DFT results

## P diffusion along the coincidence interface of Rh(111) with N-terminated WC-type TaN(0001), matched at 16:13 surface cells, rotated by 13.9°, TaN strained by 1.5% and 1.5%
GGA-PBEsol results
remark: the same calculation in r2SCAN missed its lab check; an idealized interface
migration barrier of the pair of substitutional P and a vacancy on Rh sites (along [-101]): 1.53 eV
migration barrier of the pair of substitutional P and a vacancy on Rh sites (along [1-21]): 1.53 eV